The (11-20) surface of KHoS2 [R-3m] (6.0 Å film) was studied in DFT-PBEsol (remark: not the ground state), where its electron affinity χ equals 3.81 eV.